Computed values

formula; symmetry; theory; electronic density of states near the Fermi level (within about 0.2 eV) [states/eV per atom]
YNi2Zn; P63/mmc; r2SCAN meta-GGA; 0.532